Computed values

tetragonal Sc₃HfZn₂ [P4/mmm, tetragonal] by DFT-r2SCAN -> ΔE_f -0.24 eV per atom
monoclinic Cs₃Ce₂PuSe₆ [C2/m, monoclinic] by r2SCAN+rVV10 -> ΔE_f -1.96 eV per atom
monoclinic CmCO [C2/m, monoclinic] by DFT-r2SCAN -> ΔE_f -1.98 eV per atom
Mg2Co3Zn [R-3m] by DFT-r2SCAN -> ΔE_f -0.04 eV per atom
rhombohedral CaTi₄S₈ [R3̄m, rhombohedral] by DFT-r2SCAN -> ΔE_f -1.66 eV per atom
RaHI [P4/nmm] by r2SCAN+rVV10 -> ΔE_f -1.40 eV per atom
orthorhombic Zr₂MnIn [Pmma, orthorhombic] by DFT-r2SCAN -> ΔE_f -0.20 eV per atom
triclinic C₁₅H₁₅FN₄O₄ [P1̄, triclinic] by r2SCAN+rVV10 -> ΔE_f -0.33 eV per atom